DFT results

SiH2I/RhSi(011) (MnP-type, b < a < c setting, Si-terminated) with 8.2 I/nm² preadsorbed, in-plane cell area 1.58 nm² | rev-vdW-DF2 (remark: the layer rearranges into a higher form than its reference, and a lower one may exist; an adsorbed state may be short-lived) | net Bader charge on the adsorbate 0.16 e | work function change on adsorption 0.06 eV | highest harmonic wavenumber of the adsorbate 2221 cm-1
Ni(CH2CHCH2)2 on Ni/Si-terminated NiSi(111) with 5.2 preadsorbed I atoms/nm², in-plane cell area 1.16 nm² | rev-vdW-DF2 (remark: the layer rearranges into a higher form than its reference, and a lower one may exist) | net Bader charge on the adsorbate -1.22 e | work function change on adsorption -0.40 eV | highest harmonic wavenumber of the adsorbate 3129 cm-1
Hf(NMe2)4* on bare Au(111), molecular adsorption, coverage 0.86 nm⁻² | r²SCAN+rVV10 (remark: the real surface's reconstruction is left out) | net Bader charge on the adsorbate 0.42 e | work function change on adsorption -1.52 eV
Pt(MeCp)Me3 adsorbed on Ge(100)-(2×1), with one OH and one H on each dimer, and every OH on the same side of the row, molecular adsorption, coverage 0.78 nm⁻² | r²SCAN+rVV10 | net Bader charge on the adsorbate 0.02 e | vacuum level shift on adsorption -0.17 eV
atomic Al adsorbed on Al/Rh-terminated RhAl(110) precovered with 4.0 Cl per nm², in-plane cell area 1.01 nm² | rev-vdW-DF2 (remark: the layer rearranges into a higher form than its reference, and a lower one may exist; an adsorbed state may be short-lived) | net Bader charge on the adsorbate 1.11 e | work function change on adsorption -0.16 eV | highest harmonic wavenumber of the adsorbate 298 cm-1
NH2NH* on hfac-precovered Ru(0001) (1.3 hfac/nm²), 1.59 nm² cell, hfac: hexafluoroacetylacetonate | rev-vdW-DF2 | net Bader charge on the adsorbate -0.18 e | work function change on adsorption -0.36 eV | highest harmonic wavenumber of the adsorbate 3332 cm-1
NiCl2* on Cl-precovered Ni-terminated δ-Ni2Si(100) (cell axes ordered b < a < c, 5.7 Cl per nm²), in-plane cell area 1.05 nm² | rev-vdW-DF2 (remark: an adsorbed state may be short-lived; it may split as it lands) | net Bader charge on the adsorbate -0.74 e | work function change on adsorption 0.04 eV | highest harmonic wavenumber of the adsorbate 256 cm-1
Al(CH3)2Cl on I-precovered (6.6 nm⁻²) Al-terminated γ-TiAl(110), in-plane cell area 1.37 nm² | rev-vdW-DF2 (remark: the surface itself rearranges; the layer rearranges into a higher form than its reference, and a lower one may exist; an adsorbed state may be short-lived; may include a further rebuilding of the surface) | net Bader charge on the adsorbate -0.09 e | work function change on adsorption -0.09 eV | highest harmonic wavenumber of the adsorbate 3020 cm-1